First-principles data

At the r²SCAN+rVV10//rev-vdW-DF2 level, Co(CO) adsorbed on Co/Si-terminated CoSi(100) precovered with 13.7 Si per nm² (1.17 nm² cell) (remark: the same calculation in rev-vdW-DF2 missed its lab check on clean surfaces; the slab's lower magnetic state isn't used) shows a formation energy referenced to solid Co and gas-phase CH4, H2O and H2 of 0.98 eV.